Calculated properties

orthorhombic MgNiGeO4 (space group Imma, #74), neutral vacancy on the Ni sublattice, nickel chemical potential at its upper limit by r²SCAN+U => defect formation enthalpy ΔHf 5.06 eV
tetragonal Cu8Si (space group I4/mmm, #139) by r²SCAN+rVV10 => formation enthalpy -0.03 eV atom⁻¹